DFT results

compound  symmetry  case  method  remark  result
CuF$_{3}$Fr  I4/mcm  Ga at the Cu position (Ga$_{Cu}$), 1/6 substitution  DFT (PBEsol)  -  onset energy of strong light absorption (abs. coeff. 10/μm) 0.337 eV; reflectance at 589 nm 2.164 %; refractive index at 589 nm 1.345; absorption index k at 589 nm 0.001; refractive index at 193 nm 1.826; absorption index k at 193 nm 0.291
Sb$_{3}$Se$_{4}$  R$\bar{3}$m  Br at the Se position (Br$_{Se}$) (3-fold site), 1/16 substitution  HSE06+D3(BJ)  -  substitutional energy 0.07 eV
ordered Ga$_{0.75}$Al$_{0.25}$N(11$\bar{2}$0) slab  R3m  film 7.9 angstroms in thickness  HSEsol+SOC  -  E$_{vac}$ − E$_{CBM}$ 3.49 eV
Ac$_{2}$GeI$_{2}$  C2/m  -  TASK  doubtful  harmonic mean of the directional hole effective masses 0.823 m0
HfPtPdCu  I-4m2  -  PET-MAD-S 1.6 (machine-learned potential)  -  frequency of the lowest Γ-point optical mode (negative values denote imaginary frequencies) 123.3 cm^-1
Ag$_{2}$BaPd(11$\bar{2}$0) slab  R$\bar{3}$m  film 6.9 angstroms in thickness  DFT-LDA  -  electronic density of states near the Fermi level (within about 0.2 eV) 0.573 states/eV per atom
V$_{3}$W(110) slab  Fm$\bar{3}$m  film 8.5 angstroms in thickness  HISS  doubtful: it includes the strain energy of another functional's geometry  surface formation energy 3.01 J m-2
Ni$_{2}$PtZr$_{2}$(100) slab  P4/mbm  film 10.3 angstroms in thickness  r2SCAN meta-GGA  -  electronic density of states near the Fermi level (within about 0.2 eV) 0.698 states/eV per atom
AlCu$_{3}$Sc$_{2}$Se$_{8}$Si  P$\bar{4}$  -  PET-OMat-S (machine-learned potential)  -  bulk modulus 46 GPa
AlNb$_{2}$Ni$_{3}$  P6$_{3}$/mmc  -  HSE06 hybrid DFT  -  ΔH$_{f}$ -0.26 eV atom⁻¹
CaF$_{6}$LaNa  P3  Hf at the La position (Hf$_{La}$), 1/6 substitution  HSE06 hybrid DFT  doubtful: the cell isn't fully relaxed  theoretical largest gap near E$_{F}$ 8.030 eV; theoretical occupied-unoccupied gap 1.412 eV; total spin magnetic moment of the cell 1 μ_B; highest spin moment of any atom 0.245 μ_B
BaAgZn2  R-3m  neutral N interstitial, 32-atom cell  r2SCAN meta-GGA  -  electronic density of states near the Fermi level (within about 0.4 eV) 0.525 states/eV per atom
rock-salt SnSe  Fm-3m  Rh substituting for Sn, 1 in 27  AM05  doubtful: it includes the strain energy of another functional's geometry  substitutional energy 2.27 eV
half-Heusler MgPdSb(110) slab  -  film 15.5 angstroms in thickness  vdW-DF2  -  vacuum work function 4.35 eV
NbPb2  Fddd  -  DFT (PBEsol)  -  bulk modulus 94 GPa
ordered Nb$_{2}$CSi$_{0.5}$Ge$_{0.5}$(11$\bar{2}$0) slab  P$\bar{6}$m2  film 6.4 angstroms in thickness  r²SCAN+D3(BJ)  -  surface formation energy 2.83 J m-2